DFT results

Compound; System; Method; Remark; Reaction energy per added molecule (on going from 4.04 to 4.72 per nm², negative if favourable) [eV]
(110) face of bare tungsten; ordered monolayer of the carboxylic acid C12H24O3 (R-COOH → RCOO* + ½ H2, R = 11-hydroxyundecyl); BEEF-vdW on rev-vdW-DF2 geometries; "not checked against measurements; a small difference, which magnifies errors"; -4.4